Computed values

We ran GGA-PBEsol on the (001) surface plane of rock-salt cerium monoxide (12.3 Å film) and found that its mean density of states in a window of roughly ±0.2 eV centred on E_F is 2.239 states/eV per atom.
When a neutral O interstitial in Ba2VPO7 in Cm (33-atom cell) is calculated with r2SCAN+rVV10, the calculated max. energy gap near E_F is 3.250 eV and the calculated HOMO-LUMO energy gap ΔE_HL is 3.250 eV.
When the (11-20) surface plane of rhombohedral YAuO2 in R-3m (12.4 Å film) is calculated with GGA-PBEsol, the calculated band gap E_g is 2.35 eV.
We ran r2SCAN+D3(BJ)+SOC on a silicon-on-carbon substitution (site 1 of 2) in orthorhombic Hf4C3O in Cmmm (1 in 12) (remark: doubtful: it includes the strain energy of another functional's geometry) and found that its energy of substitution is 4.44 eV.
We ran GGA-PBEsol on the (11-20) surface plane of trigonal Y2CF2 in P-3m1 (9.1 Å film) and found that its conduction band minimum below the vacuum level is 2.12 eV.
When the (110) surface plane of cubic SrCaGe in F-43m (10.4 Å film) is calculated with GGA-PBEsol, the specific surface energy is 0.65 J/m2.
We ran HSE on the (10-10) surface plane of rhombohedral SrMgSe2 in R-3m (9.5 Å film) and found that its ⟨d_NN⟩ is 2.692 angstrom, its film thickness t from the outermost nuclear positions is 10.41 angstrom and its shortest nearest-neighbor distance is 2.451 angstrom.
We ran LDA on a neutral copper antisite on the gallium site in monoclinic Mg4CuGa in C2/c (24-atom cell) and found that its mean density of states in a window of roughly ±0.4 eV centred on E_F is 0.374 states/eV per atom.
When the (110) surface plane of monoclinic Ba4SiCl4 in C2/m (13.2 Å film) is calculated with HSE, the specific surface energy is 0.43 J/m2.
We ran r²SCAN on a neutral vacant germanium site (4-fold site) in tetragonal La2HfRh4Ge3 in P-4m2 (30-atom cell) and found that its average outward displacement of the defect's nearest neighbors is -0.081 angstrom and its largest displacement of a host atom is 0.095 angstrom.
We ran r²SCAN on hexagonal Sc3C2Sb in P63/mmc and found that its a-axis length is 3.364 angstrom and its c lattice constant is 20.34 angstrom.
When YPdAl in Pnma is calculated with optB88-vdW, the mean density of states in a window of roughly ±0.4 eV centred on E_F is 0.529 states/eV per atom.